Compound; Case; Theory; Remark; Result
the gas-phase dissociative electron attachment e⁻ + HfOCl2 → HfCl2 + O⁻; -; CCSD(T)//ωB97X-D3(BJ); "not checked against measurements; spin-contaminated"; thermochemical onset at 0 K 5.85 eV
GaN (gallium mononitride); K-on-Ga substitution (KGa); DD-RSH-CAM; -; "donor level (+1/0) above Ev 1.24 eV; donor level (+1/0) below Ec 2.39 eV; acceptor level (0/−1) above Ev 1.59 eV; acceptor level (0/−1) below Ec 2.04 eV; double acceptor level (−1/−2) above Ev 2.01 eV; double acceptor level (−1/−2) below Ec 1.62 eV"